Within rev-vdW-DF2, rhombohedral TaVMo₂O₁₁ in R3m is found to have an electron effective mass m* of 0.80 m₀.
The (11-20) surface of InB2P2As in P3m1 (5.2 Å film) was studied in HSE06 (remark: doubtful: it includes the strain energy of another functional's geometry), where its E_surf equals 0.6 J/m².
Within HSE06, a (1 1 0)-oriented surface of tetragonal FeSi₂ in P4/mmm (5.7 Å thick) (remark: doubtful: it includes the strain energy of another functional's geometry) is found to have an E_surf of 2.3 J/m².
Within r2SCAN, CuCoAs in P4/nmm is found to have a unit cell dimension a of 3.744 Å and a lattice parameter c of 5.609 Å.
Within HSE06, a neutral tellurium self-interstitial (Teᵢ) in monoclinic Ba₂GeTe₅ in Cm (32-atom supercell, elemental reference states) (remark: doubtful: it includes the strain energy of another functional's geometry) is found to have an E_form of 0.8 eV.
The (100) surface of AuSnAs in C2 (13.3 Å film) was studied in HSE06 (remark: doubtful), where its WF equals 5.0 eV.
Within MACE-MPA-0 (machine-learned potential), Pd5Te in Cmmm is found to have a ΔEf of -0.2 eV/atom.
A zirconium substitutional on potassium (Zr_K) in monoclinic KNbO₃ in Pm (sublattice concentration 1/6) was studied in MACE-MPA-0 (machine-learned potential), where its ΔE_sub equals -0.3 eV.
Within HSE06, a fluorine substitutional on oxygen (F_O) (4-fold site) in orthorhombic CaCu₂O₃ in Pmmn (sublattice concentration 1/24) (remark: doubtful: the cells may differ in a second way, such as a distortion that only some of them made, so their differences needn't come from the stated change) is found to have a ΔE_sub of -1.8 eV.
Within PBEsol, Sc substituting for Y (next to 2 Cu, 3 S and 1 Se) in Y4CuSeS2 in P2/m (1 in 16) is found to have a density of states N(E) averaged over approximately EF ± 0.4 eV of 0.522 states/eV per atom.
tetragonal Pd₅SnSe in P4/mmm was studied in r2SCAN, where its density of states N(E) averaged over approximately EF ± 0.4 eV equals 0.543 states/eV per atom.
Within PET-OMat-S (machine-learned potential), tetragonal Ir₅Rh₄Co in P4/mmm is found to have an elastic stiffness constant C44 of 209.9 GPa, a Poisson's ratio from the Hill-averaged bulk and shear moduli of 0.243, a longitudinal sound velocity vl (polycrystalline) of 5.496 km/s, a polycrystalline transverse sound velocity of 3.202 km/s and a Debye temperature (elastic) of 439.5 K.